Computed values

SrLa [P-3m1] by r2SCAN → ΔEf 0.1 eV atom⁻¹
B2 FeV, -1% biaxial strain in the (001) plane by r2SCAN (remark: doubtful) → near-Fermi-level density of states (DOS, window half-width ≈ 0.2 eV) 0.894 states/eV per atom, avg. Fermi velocity vF 3.709 10⁵ m/s, spin polarization near the Fermi level 24.91 %, maximum atom-resolved spin moment 2.415 μB, energy difference ΔE with respect to the unstrained lattice 2.141 meV atom⁻¹, average in-plane stress (σxx + σyy)/2 (tensile > 0) -2.334 GPa [expt.: unstrained FeV (CsCl type, ordered, Pm-3m): ordered moment 1.14 μB (for Fe, approximate, derived from sublattice moments of 80% ordered sample)]
MoRh₂Al [P4/mmm] by PET-OMAD-S (machine-learned potential) → lowest zone-centre optic mode frequency (negative when imaginary) 140.5 cm⁻¹
BaHSCl [P63mc] by HSE06 → calculated Eg^dir 5.079 eV
Mg4PdSn [I422], on the lattice of Mg4PdAl by PET-OMat-S (machine-learned potential) (remark: without LO-TO splitting) → highest phonon wavenumber at q = 0 (without LO–TO splitting) 285 cm⁻¹
Y₄AsBiSb₂ [Cmmm] by r2SCAN → ΔEf -1.4 eV atom⁻¹
C15 TaV₂ by RPA@r2SCAN → ΔEf -0.1 eV atom⁻¹
Ca4LaB3O10 [Cm], at 10 GPa by HSE06 → calculated Eg^dir 6.493 eV
ordered SiSbTe₀.₅Se₂.₅ [P1], at 3 GPa by r2SCAN+D3(BJ) → volume per atom 25 A^3/atom
NbIr2Ga [I4/mmm] by PBEsol → ΔEf -0.5 eV atom⁻¹
KRbZnSe₂ [Ima2] by N12 → ΔEf -0.9 eV atom⁻¹
Ag₂SnTe₃ [Cmc2₁] by r2SCAN (remark: doubtful: the gap is so narrow that the bands may be inverted) → CBM effective mass 0.05 mₑ